| Formula | System | Theory | Remark | Result |
|---|---|---|---|---|
| N_O defect in a-In-Zn-O (In/Zn = 1/3) | E$_F$ = E$_C$, referenced to ½N$_2$ and ½O$_2$, O site with neighbors Zn (1.93 Å), Zn (1.96 Å), In (2.17 Å) and Zn (2.19 Å) in the pristine host | DFT (r2SCAN) | a learned potential made the glass; not checked against measurements, and a related check on crystals missed; a single hole may be bound too weakly; one site in one model | formation energy (charge 0) 4.37 eV |
| F on O's site in amorphous In-Zn oxide (In:Zn = 1:2) | at an O site originally bonded to Zn at 2.02 Å, In at 2.09 Å, In at 2.13 Å, Zn at 2.22 Å, Fermi level at the conduction band minimum, against ½F2 and ½O2 | HSE06 (relaxed in HSE06) | a learned potential made the glass; not checked against measurements; one site in one model; may include the glass's own relaxation | formation energy (charge +1) -0.65 eV |
| SiF* on Mo(110) | - | rev-vdW-DF2 | this method missed its lab check | formation energy (against HF(g), SiH4(g) and H2(g)) -2.66 eV |
| interstitial O in a non-crystalline In-Ga-Zn mixed oxide (In:Ga:Zn = 1:3:6 by moles of metal) | at a site where it rests at charge 0 as a peroxide ion, with O bonded to Ga at 1.94 Å, Ga at 1.97 Å, Zn at 2.35 Å, and O bonded to Zn at 2.06 Å, Zn at 2.32 Å, Zn at 2.49 Å, Fermi level at the conduction band minimum, against ½O2 | DD-PBE0 | a learned potential made the glass; not checked against measurements, and a related check on crystals missed; one site in one model | formation energy (charge 0) 1.19 eV; formation energy (charge -2) -2.55 eV |
| Ru(chd) adsorbed on Ru(10-15) | chd: 1,3-cyclohexadiene | optB88-vdW//rev-vdW-DF2 | the same calculation in rev-vdW-DF2 missed its lab check | formation energy (against Ru(s), CH4(g) and H2(g)) 3.97 eV |
| one added water molecule (whole or as two hydroxyls) in amorphous Ga-Zn oxide (Ga:Zn = 1:1) | at a site beside a void where it rests at charge 0 as two hydroxyls, with O bonded to Ga at 2.01 Å, Zn at 2.10 Å, Ga at 2.14 Å, and O bonded to Ga at 2.01 Å, Zn at 2.04 Å, Fermi level at the conduction band minimum, against water vapour | DD-PBE0 | a learned potential made the glass; not checked against measurements, and a related check on crystals missed; without dispersion; one site in one model | formation energy (charge 0) -0.29 eV |
| fluorine substituting for oxygen in amorphous indium gallium zinc oxide (In:Ga:Zn = 1:2:1) | at an O site originally bonded to Ga at 1.83 Å, Zn at 1.91 Å, Ga at 1.97 Å, Fermi level at the conduction band minimum, against ½F2 and ½O2 | DFT (r2SCAN) | a learned potential made the glass; not checked against measurements; one site in one model; may include the glass's own relaxation | formation energy (charge +1) -0.67 eV |
| Si(CH$_3$)(N(C(CH$_3$)(NCH$_3$))(CH$_3$))* on Ir(111) | - | rev-vdW-DF2 | this method missed its lab check | formation energy (against CH4(g), NH3(g), SiH4(g) and H2(g)) 0.93 eV |